Task: estimate the PBEsol on HSE06 geometries result for a Fe dopant on an In site in bixbyite indium oxide in No. 206 (charge 0, spin 5/2, on the In site with 6 O at a mean 2.19 Å, about C2 symmetry, nucleus: In with 6 O at 2.13 to 2.24 Å, 3.82 Å from the atom with the most spin, mean of 2 alike).
Answer: ¹¹⁵In nuclear quadrupole coupling constant 143 MHz and net unpaired spin inside the atomic Voronoi polyhedron 0.005 electrons